Simulation summary

compound & symmetry & theory & result \\
\hline
Cd2OSe & I-42d & r2SCAN meta-GGA & shear modulus (Hill average) 15.74 GPa; Young's modulus (Hill average) 44.14 GPa; elastic constant C11 85.61 GPa; elastic constant C12 69.26 GPa; elastic constant C13 70.41 GPa; elastic constant C33 85.30 GPa \\
Ti5NbAl2C4 & P-3m1 & MACE-MPA-0 (machine-learned potential) & shear modulus (Hill average) 101.2 GPa; Young's modulus (Hill average) 245.5 GPa; elastic constant C11 345.9 GPa; elastic constant C12 111.2 GPa; elastic constant C13 62.00 GPa; elastic constant C33 190.3 GPa \\
Cs5AuP2 & R-3m & HSE06 hybrid DFT & shear modulus (Hill average) 6.30 GPa; Young's modulus (Hill average) 16.85 GPa; elastic constant C11 28.28 GPa; elastic constant C12 15.22 GPa; elastic constant C13 6.84 GPa; elastic constant C33 40.46 GPa \\
Ni5Cu6 & C2/m & EAM (force field) & shear modulus (Hill average) 63.25 GPa; Young's modulus (Hill average) 166.8 GPa; Poisson's ratio (Hill average) 0.319; longitudinal speed of sound in a polycrystal 5.192 km/s; transverse speed of sound in a polycrystal 2.679 km/s; elastic Debye temperature 395.0 K \\
AgSbF4 & P4/mmm & PET-MAD-S 1.6 (machine-learned potential) & shear modulus (Hill average) 31.55 GPa; Young's modulus (Hill average) 84.30 GPa; elastic constant C11 156.5 GPa; elastic constant C12 67.49 GPa; elastic constant C13 54.01 GPa; elastic constant C33 117.7 GPa \\
WTa2Ru5 & Fmm2 & PET-OMat-S (machine-learned potential) & shear modulus (Hill average) 83.11 GPa; Young's modulus (Hill average) 225.4 GPa; highest zone-centre vibration of the computed cell 243.1 cm⁻¹; Poisson's ratio (Hill average) 0.356; longitudinal speed of sound in a polycrystal 5.089 km/s; transverse speed of sound in a polycrystal 2.407 km/s \\
AgZnCdTlS4 & I-4 & r2SCAN meta-GGA & shear modulus (Hill average) 17.81 GPa; Young's modulus (Hill average) 48.74 GPa; highest zone-centre vibration of the computed cell 299.4 cm⁻¹; Poisson's ratio (Hill average) 0.369; longitudinal speed of sound in a polycrystal 3.988 km/s; transverse speed of sound in a polycrystal 1.819 km/s \\
Zr4PtGa & P4/mcc & PET-OMat-S (machine-learned potential) & shear modulus (Hill average) 36.42 GPa; Young's modulus (Hill average) 98.50 GPa; elastic constant C11 161.4 GPa; elastic constant C12 97.47 GPa; elastic constant C13 71.95 GPa; elastic constant C33 194.4 GPa \\